rev-vdW-DF2 on r2SCAN+rVV10 geometries run on one He atom on free-standing graphene with a 16-atom hole (four rings, fused as in pyrene) whose 10 rim atoms are replaced by O (remark: r2SCAN+rVV10 missed its lab check on the few such cases measured) finished: physisorption energy (negative if bound) = -0.015 eV
RPBE on rescaled rev-vdW-DF2 geometries run on atomic S on the N-terminated ε-TaN(10-11) surface, S at its most stable site, 1.2 atoms/nm² (remark: the same calculation in rev-vdW-DF2 missed its lab check on pure metals) finished: E_ads(S) vs. H2S(g) − H2(g) (exothermic if < 0) = -2.57 eV
BEEF-vdW on rescaled rev-vdW-DF2 geometries run on atomic Si on the Pt(111) surface, 2.1 Si atoms/nm², most stable site (remark: the same calculation in rev-vdW-DF2 missed its lab check on pure metals) finished: energy of Si(s) → adsorbed Si, negative if exothermic = -1.50 eV
RPBE//r2SCAN+rVV10 run on bare (111)B face of InAs reconstructed with 2×2 periodicity, reaction InCH3(g) → InCH3* (adsorption of a growth species), surface cell area 1.92 nm² (remark: not checked against measurements; includes a rearrangement of the surface) finished: E_ads (negative for exothermic adsorption) = -0.80 eV
BEEF-vdW on rescaled rev-vdW-DF2 geometries run on H_ad on ZrSi2(021) (Si termination), cell axes with c < a < b, H density 1.6 nm⁻², most stable configuration (remark: the same calculation in rev-vdW-DF2 missed its lab check on pure metals) finished: reaction energy for 1/2 H2(g) → H(ads) (negative means exothermic) = -0.40 eV
BEEF-vdW on rescaled rev-vdW-DF2 geometries run on Cl_ad on Al3Ti(110) (Al termination), Cl at its most stable site, 1.4 atoms/nm² (remark: the same calculation in rev-vdW-DF2 missed its lab check on pure metals) finished: E_ads of Cl vs. HCl(g) − ½ H2(g), negative if exothermic = -1.31 eV
r2SCAN+rVV10 on rescaled rev-vdW-DF2 geometries run on P adatom on W(100), P at its most stable site, 1.2 atoms/nm² (remark: the same calculation in rev-vdW-DF2 missed its lab check on pure metals) finished: P chemisorption energy (gas ref. PH3 − 3/2 H2, exothermic negative) = -3.62 eV